[r2SCAN meta-GGA] m-hafnium dioxide, La_Hf-C_O associate, net charge +3, at the O lattice position having 3 Hf atoms 2.04 to 2.14 Å away: Bader charge of O (mean over 3 atoms 2.9 Å from the defect's centre) = -1.30 e, Bader charge of O (one atom 3.3 Å from the defect's centre) = -1.28 e, Bader charge of O (one atom 3.5 Å from the defect's centre) = -1.34 e, Bader charge of O (mean over 2 atoms 3.7 Å from the defect's centre) = -1.33 e, Bader charge of O (mean over 2 atoms 4.0 Å from the defect's centre) = -1.35 e, Bader charge of O (one atom 4.5 Å from the defect's centre) = -1.31 e